DFT results

Fe2Ni (P-3m1), (10-11) surface, 4.0 Å film by GGA-PBEsol => work function φ 4.85 eV
MgZn<sub>2</sub>As<sub>2</sub>P<sub>4</sub> (P-42m) by r²SCAN => ΔE<sub>f</sub> 0.01 eV/atom
AuCu3-type ScIn3 (Pm-3m), neutral In vacancy, 32-atom cell, Sc-rich by PET-MAD-S 1.6 (machine-learned potential) => ΔE<sub>f</sub> 0.15 eV
CoNiSi<sub>4</sub>(10-10) surface (R-3m), slab thickness = 4.4 Å by LDA => work function φ 4.72 eV
InGa2P3 (P63mc), neutral In-on-Ga antisite (site 2 of 2), 36-atom cell by AM05 => theoretical maximum bandgap in the neighbourhood of the Fermi energy 0.904 eV, theoretical HOMO-LUMO gap 0.904 eV
Si<sub>3</sub>N<sub>4</sub>, (0001)-oriented film, roughly 7 Å in thickness, outermost N sites occupied by Sb by GGA-PBE => theoretical band gap 1.49 eV
PbGa<sub>2</sub>GeTe<sub>2</sub> (C2/m) by r2SCAN+D3(BJ) => ΔE<sub>f</sub> -0.16 eV/atom
ordered SrHf<sub>0.5</sub>Zr<sub>0.5</sub>O<sub>3</sub>(100) surface (I4/m), slab thickness = 8.7 Å by GGA-PBE => theoretical band gap 3.60 eV